Calculated properties

Sc₃MgGa₂ [#123]
functional: DFT (r2SCAN)
heat of formation: -0.45 eV/atom

Eu₂Pt₇ [#194]
functional: DFT (r2SCAN)
heat of formation: -0.81 eV/atom

Cu₅(SeO₃)₄Cl₂ [#14]
functional: DFT (r2SCAN)
heat of formation: -0.79 eV/atom

Ti2NbSi2 [P4/mbm]
functional: DFT (r2SCAN)
heat of formation: -0.80 eV/atom

Ni₆RhPt₃ [#11]
functional: DFT (r2SCAN)
heat of formation: -0.05 eV/atom

full-Heusler Li₂TlBi
functional: DFT (r2SCAN)
heat of formation: -0.42 eV/atom

PaGeSe [#139]
functional: DFT (r2SCAN)
heat of formation: -1.15 eV/atom

WFePd₁₄ [#123]
functional: DFT (r2SCAN)
heat of formation: -0.08 eV/atom

La₂Al [#189]
functional: DFT (r2SCAN)
heat of formation: -0.28 eV/atom

CsHgTe2 [Cccm]
functional: r²SCAN+rVV10
heat of formation: -0.56 eV/atom

Ca2MgF6 [P42/mnm]
functional: DFT (r2SCAN)
heat of formation: -4.04 eV/atom

irarsite (IrAsS) [P213]
functional: DFT (r2SCAN)
heat of formation: -0.70 eV/atom

SrCrF₅ [#14]
functional: r²SCAN+U
heat of formation: -3.55 eV/atom

K2Ge4O7 [P-3m1]
functional: DFT (r2SCAN)
heat of formation: -1.79 eV/atom

KIn₂TiBr₆ [#2]
functional: r²SCAN+U+rVV10
heat of formation: -1.24 eV/atom

Tl3Mg2PaSe6 [C2/m]
functional: r²SCAN+rVV10
heat of formation: -1.14 eV/atom